| crystal | case | functional | remark | activation barrier from the adsorbed reactant [eV] |
|---|---|---|---|---|
| reaction cyclo[C(CH(CH3)2)CHCH2C(CH3)CHCH]* → cymene* + H* on Ru(0001) | cymene: p-cymene | rev-vdW-DF2 | this method missed its lab check | 0.42 |